DFT results

As measured, Ga2O3 (alpha, R-3c) has a density of 6.44 g/cm³. hybrid DFT (HSE06) predicts that monoclinic Ga2O3 (C2/m) has a density of 5.99 g/cm³ and an energy above competing phases of 43 meV/atom.

HSEsol gives Li2Mg3SnP4 (I-42m) an energy of formation of -0.6 eV per atom.

DFT (r2SCAN) predicts that cubic IrBe (Pm-3m) (elements: metals) has an energy of the cheapest swap of two unlike atoms of 3.15 eV.

DFT (r2SCAN) predicts that Cu2Si (I4/mmm) has a net moment of 0.0 μB per atom.

DFT (r2SCAN) predicts that rhombohedral Nb7Ge2C6 (R-3m) has a density of 7.57 g/cm³, an energy above competing phases of 55 meV/atom, a cohesive energy of 7.11 eV/atom and a states at Fermi level of 0.35 per eV per atom.

HSE06+D3 gives LuYTe3 (R3m) a calculated least direct gap of 2.10 eV, a calculated band gap with spin-orbit coupling of 0.93 eV, a density of 6.80 g/cm³ and an energy above competing phases of 92 meV/atom.

DFT (r2SCAN) predicts that cubic CuSc2Ti6N7 (P4332) has a net moment of 0.0 μB per atom.

DFT (r2SCAN) predicts that hexagonal ScTa2N3 (P63/mmc) has an energy of formation of -1.7 eV per atom.

r2SCAN+rVV10 gives triclinic BeTh4Zr2Cl12 (P-1) a volume of 28 Å³ per atom.

r2SCAN+rVV10 gives monoclinic InTeI(100) (P21/c) a surface energy of 0.1 J/m².

DFT (r2SCAN) predicts that rhombohedral Hf6N(01-12) (R-3) has a work function of 3.8 eV.

DFT (r2SCAN) gives orthorhombic Zr3Pt3In2Sb (Imm2) a density of 10.26 g/cm³, an energy above competing phases of 22 meV/atom, a cohesive energy of 5.64 eV/atom and a states at Fermi level of 0.84 per eV per atom.